First-principles data

CrB-type ScSi (Cmcm) was studied in rev-vdW-DF2, where its average volume per atom equals 17.9 A^3/atom. cubic Cu3N was studied in OFR2, where its a-axis length equals 3.776 Å. When it is measured, a = 3.807 Å (ReO3 type).